Calculated properties

ordered Rb0.6Li0.4F (space group I4/mmm); r2SCAN; mean Bader basin volume V_Bader of Rb 24.6 Å³; mean Bader basin volume V_Bader of Li 3.0 Å³; mean Bader basin volume V_Bader of F 16.2 Å³
ZrSCl3 (space group P2/c); r2SCAN+rVV10; mean Bader basin volume V_Bader of Zr 12.2 Å³; mean Bader basin volume V_Bader of S 26.6 Å³; mean Bader basin volume V_Bader of Cl 30.0 Å³
CsPtWO6 (space group Imma); r2SCAN; mean Bader basin volume V_Bader of Cs 34.6 Å³; mean Bader basin volume V_Bader of Pt 11.6 Å³; mean Bader basin volume V_Bader of W 8.6 Å³; mean Bader basin volume V_Bader of O 13.2 Å³
V4CTe5 (space group C2/m); r2SCAN+rVV10; mean Bader basin volume V_Bader of V 10.5 Å³; mean Bader basin volume V_Bader of C 12.5 Å³; mean Bader basin volume V_Bader of Te 31.5 Å³
BaCa3Pt (space group I4mm); r2SCAN+rVV10; mean Bader basin volume V_Bader of Ba 40.0 Å³; mean Bader basin volume V_Bader of Ca 30.4 Å³; mean Bader basin volume V_Bader of Pt 63.7 Å³
C4H12Cl4FeN (space group Pma2); r2SCAN+rVV10; mean Bader basin volume V_Bader of N 7.3 Å³; mean Bader basin volume V_Bader of H 6.4 Å³; mean Bader basin volume V_Bader of Fe 11.1 Å³; mean Bader basin volume V_Bader of C 9.4 Å³; mean Bader basin volume V_Bader of Cl 33.7 Å³
Rb3Am(PO4)2 (space group P-3m1); r2SCAN; mean Bader basin volume V_Bader of Rb 25.5 Å³; mean Bader basin volume V_Bader of Am 17.9 Å³; mean Bader basin volume V_Bader of P 2.8 Å³; mean Bader basin volume V_Bader of O 17.0 Å³
ScMg6Zn6 (space group Immm); r2SCAN; mean Bader basin volume V_Bader of Sc 16.0 Å³; mean Bader basin volume V_Bader of Mg 7.7 Å³; mean Bader basin volume V_Bader of Zn 27.3 Å³
TaRhGa (space group P63/mmc); r2SCAN; mean Bader basin volume V_Bader of Ta 14.2 Å³; mean Bader basin volume V_Bader of Rh 17.9 Å³; mean Bader basin volume V_Bader of Ga 13.1 Å³
Ba3Sn11 (space group Immm); r2SCAN; mean Bader basin volume V_Bader of Ba 29.8 Å³; mean Bader basin volume V_Bader of Sn 32.8 Å³
BaSrCa2Au (space group P4/mmm); r2SCAN; mean Bader basin volume V_Bader of Ba 39.3 Å³; mean Bader basin volume V_Bader of Sr 57.0 Å³; mean Bader basin volume V_Bader of Ca 31.0 Å³; mean Bader basin volume V_Bader of Au 64.6 Å³
In2SbTe (space group P4/mmm); r2SCAN+rVV10; mean Bader basin volume V_Bader of In 22.6 Å³; mean Bader basin volume V_Bader of Sb 33.9 Å³; mean Bader basin volume V_Bader of Te 35.0 Å³
Ti4Ir2Pt3 (space group C2/m); r2SCAN; mean Bader basin volume V_Bader of Ti 9.3 Å³; mean Bader basin volume V_Bader of Ir 20.0 Å³; mean Bader basin volume V_Bader of Pt 19.7 Å³
Rb4ClF3 (space group Cmmm); r2SCAN+rVV10; mean Bader basin volume V_Bader of Rb 26.8 Å³; mean Bader basin volume V_Bader of Cl 34.2 Å³; mean Bader basin volume V_Bader of F 19.6 Å³
Sc4Rh5Al (space group P4/mmm); r2SCAN; mean Bader basin volume V_Bader of Sc 9.9 Å³; mean Bader basin volume V_Bader of Rh 22.4 Å³; mean Bader basin volume V_Bader of Al 6.8 Å³
ScFe5Al7 (space group Imm2); r2SCAN; mean Bader basin volume V_Bader of Sc 11.4 Å³; mean Bader basin volume V_Bader of Fe 18.9 Å³; mean Bader basin volume V_Bader of Al 11.0 Å³
Ni3AgSi6 (space group R-3m); r2SCAN; mean Bader basin volume V_Bader of Ni 13.3 Å³; mean Bader basin volume V_Bader of Ag 19.1 Å³; mean Bader basin volume V_Bader of Si 13.2 Å³
TaV6Mo2 (space group C2/m); r2SCAN; mean Bader basin volume V_Bader of Ta 17.2 Å³; mean Bader basin volume V_Bader of V 12.5 Å³; mean Bader basin volume V_Bader of Mo 18.5 Å³
Y3Pd8Ag (space group R3m); r2SCAN; mean Bader basin volume V_Bader of Y 15.3 Å³; mean Bader basin volume V_Bader of Pd 19.0 Å³; mean Bader basin volume V_Bader of Ag 20.1 Å³
Pt3Sn4 (space group C2/m); r2SCAN; mean Bader basin volume V_Bader of Pt 22.0 Å³; mean Bader basin volume V_Bader of Sn 20.1 Å³
TaMo6 (space group C2/m); r2SCAN; mean Bader basin volume V_Bader of Ta 14.9 Å³; mean Bader basin volume V_Bader of Mo 16.1 Å³
pyrochlore Dy2Ru2O7; r2SCAN; mean Bader basin volume V_Bader of Dy 12.9 Å³; mean Bader basin volume V_Bader of Ru 11.1 Å³; mean Bader basin volume V_Bader of O 11.8 Å³
Ni3CuGe (space group Cmcm); r2SCAN; mean Bader basin volume V_Bader of Ni 10.9 Å³; mean Bader basin volume V_Bader of Cu 10.4 Å³; mean Bader basin volume V_Bader of Ge 12.8 Å³
KUPuCl6 (space group P-31c); r2SCAN+U; mean Bader basin volume V_Bader of K 22.7 Å³; mean Bader basin volume V_Bader of U 22.2 Å³; mean Bader basin volume V_Bader of Pu 24.3 Å³; mean Bader basin volume V_Bader of Cl 37.6 Å³